Calculated properties

(110) Cu₂CdSiS₂Se₂ surface (Fmm2), 5.5-Å-thick slab by BEEF-vdW (remark: doubtful: it includes the strain energy of another functional's geometry) => surface energy γ 0.37 J/m²
ordered Mg₀.₄Cd₀.₆S₀.₄Se₀.₆ (Cm), Mg-site Ag (AgMg) (next to 1 S and 3 Se), 1-in-6 replacement by DFT (PBEsol) (remark: doubtful: it relaxed to a cell whose proportions differ from the given one's by over 8%) => calculated largest energy gap near the Fermi level 1.016 eV, calculated energy gap between occupied and unoccupied states 0.000 eV
Hf₂FeCoNi₅ (P1̄) by DFT (PBEsol) => calculated energy band gap 0.00 eV
VPt₃S₃Se₅ (Cm) by PBEsol+DMFT => maximum long-time d-shell magnetic moment in the paramagnetic phase 1.329 μB, maximum equal-time d-shell moment 2.131 μB
Ta₅S₈ (C2/m), freestanding sheet, 2 ML by DFT-LDA => workfunction 6.03 eV
(110) Y₂PdGa surface (P4/mmm), 7.4-Å-thick slab by DFT (PBEsol) => workfunction 3.48 eV
Sc₄BiSb₂ (I4̄2d), Sb-site Ge (GeSb), 1-in-8 replacement by r2SCAN+SOC => N(E) within ~0.4 eV of EF 0.935 states/eV per atom
MgCd3Zn2O6 (Pm), neutral Cd vacancy (site 3 of 3), 24-atom cell by DFT-LDA => M_tot per cell 1.965 μB, largest on-site spin moment 0.457 μB
VMo₂, (010)-oriented film, approx. thickness: 11 Å, orientation: {110} (parent cubic basis), substitution: Cr for outermost V by DFT-LDA => workfunction 4.80 eV
AgTlI₂ (I4/mcm), neutral I self-interstitial (Iᵢ), 32-atom supercell by HSE06 hybrid DFT => calculated largest energy gap near the Fermi level 1.123 eV, calculated energy gap between occupied and unoccupied states 1.123 eV, M_tot per cell 1 μB, largest on-site spin moment 0.333 μB
Sr₂Zr₃O₈ (C2/m), O-site S (SO) (site 1 of 3), 1-in-16 replacement by HSE06 hybrid DFT => a 11.76 Å, unit-cell parameter b 6.621 Å, unit-cell edge length c 5.560 Å, mean dopant-site bond length (CN = 3) 2.628 Å, relative change in volume per atom 3.159 %
ZnMn3O7 (R-3), Cd substituting for Zn, 1 in 4 by HSE06 hybrid DFT (remark: not the ground state) => calculated largest energy gap near the Fermi level 3.465 eV, calculated energy gap between occupied and unoccupied states 3.465 eV, M_tot per cell 36 μB, largest on-site spin moment 2.745 μB